Calculated properties

- Al4InP2Sb3 (Imm2): HSE12s (remark: doubtful: it includes the strain energy of another functional's geometry) energy of mixing ΔE_mix (reference states: In5P2Sb3 and Al5P2Sb3, both in space group Imm2) 13.14 meV/atom